free-standing (001) slab of polar orthorhombic (Pca21) ZrO2 with 6 cation layers, polar axis c, with 1 × (OH⁻ added on the positive face and H⁺ added on the negative face) per 27 Å² cell | r2SCAN+rVV10 (remark: not checked against measurements; sensitive to the arrangement of H; the k-mesh can miss a band edge) | electron affinity of the P+ face measured from the bulk E_C: 2.39 eV | electron affinity from the bulk CBM at the negative polar surface: 2.42 eV
vacuum-separated Hf0.5Zr0.5O2 (100) slab containing 6 cation planes and constructed from the nonpolar orthorhombic structure (space group Pbcn), indexed on a 4.9 × 5.7 × 5.2 Å cell, Hf and Zr in alternate planes, at -1.5% biaxial strain, bare | r2SCAN+rVV10 (remark: not checked against measurements; it may have no barrier to the lower form; only metastable; the k-mesh can miss a band edge) | electron affinity χ referenced to the bulk CBM on the side with the higher vacuum level: 3.09 eV | electron affinity E_vac − E_C (bulk E_C, lower of the two faces' vacuum levels): 2.65 eV
free-standing (001) slab of polar orthorhombic (Pca21) HfO2 with 3 cation layers, polar axis c, with 2 H2O taken up on each face and 1 × (H⁺ taken off on the positive face and H⁺ added on the negative face) per 26 Å² cell | HSE06 on r2SCAN+rVV10 geometries (remark: not checked against measurements; sensitive to the arrangement of H; the k-mesh can miss a band edge) | electron affinity of the P+ face measured from the bulk E_C: 0.71 eV | electron affinity from the bulk CBM at the negative polar surface: 0.17 eV